Computed values

## BeCu2 [I4/mmm]
r2SCAN results
phonon-limited resistivity at 300 K: 4.1 μΩ cm

## MgGa2SiN4 [I-42m], biaxial ε∥ = -1.5%, (001) plane
PET-MAD-S 1.6 (machine-learned potential) results
volume: 10.8 Å³ per atom

## Nb4Li3 [P6/mmm]
PBEsol results
volume: 15.9 Å³ per atom

## Zn6SSeTe4 [P3m1]
Stillinger-Weber (force field) results
shear modulus (Hill average): 29.78 GPa
Young's modulus (Hill average): 78.95 GPa
elastic constant C11: 129.8 GPa
elastic constant C12: 64.25 GPa
elastic constant C13: 47.89 GPa
elastic constant C33: 106.8 GPa

## SrAgGa3 [Fmm2]
r2SCAN results
density of states within about 0.4 eV of the Fermi level: 0.339 states/eV per atom
highest zone-centre vibration of the computed cell: 200.3 cm⁻¹

## ordered Ge0.25Si0.75 [R3m], biaxial ε∥ = +0.8%, (0001) plane
PET-OMAD-S (machine-learned potential) results
energy relative to the unstrained cell: 1.509 meV/atom
mean in-plane stress, positive in tension: 1.449 GPa

## MgPb3S4 [C2/m]
SevenNet-l3i5 (machine-learned potential) results
formation energy: -0.73 eV per atom

## stannite Cu2ZnGeSe4 [I-42m], -1.2% uniaxial strain along [100]
LDA results
remark: without LO-TO splitting
highest zone-center phonon: 267 cm⁻¹